{"compound": "ordered Mg₀.₇₅Cd₀.₂₅Te", "space_group": "P4̄3m", "system": "substitutional Cr impurity at the Mg site (Cr_{Mg}), ordered structure, atoms exchanged with the bulk elements", "method": "HSE06", "remark": "a hybrid suits this metal reservoir poorly; not checked against measurements", "defect formation enthalpy with the Fermi energy at midgap [eV]": 1.58, "q minimizing the formation energy E_f(q) at E_F = E_g/2 above the VBM [e]": 0.00, "formation energy in the +1 charge state with the Fermi level at the valence band maximum [eV]": 1.23, "formation energy in the 0 charge state with the Fermi level at the valence band maximum [eV]": 1.58, "formation energy in the -1 charge state with the Fermi level at the valence band maximum [eV]": 3.49}